DFT results

Within r²SCAN+rVV10, a neutral B atom on In's site in clean (101̄0) surface of InN (1.61 nm² cell) is found to have a Bader charge of the B atom (in the top atomic layer) of 2.21 e, a Bader charge of the B atom (in the second atomic layer) of 2.21 e, a Bader charge of the B atom (in the third atomic layer) of 2.17 e, a Bader charge of the B atom (in the fourth atomic layer) of 2.18 e and a Bader charge of the B atom (in the sixth atomic layer) of 2.17 e.
Within r²SCAN+rVV10, B on Mg's site in MgZnSe2 (P-4m2) (an ordered alloy) is found to have a Bader charge of the B atom (defect charge +1) of 0.83 e and a Bader charge of the B atom (defect charge -1) of 0.07 e.
Within DFT-r2SCAN, a substitutional boron impurity at the niobium site (B_Nb) in B-Nb₂O₅ is found to have a Bader charge of the B atom (defect charge +3) of 2.43 e, a Bader charge of the B atom (defect charge +2) of 2.43 e and a Bader charge of the B atom (defect charge -2) of 2.44 e.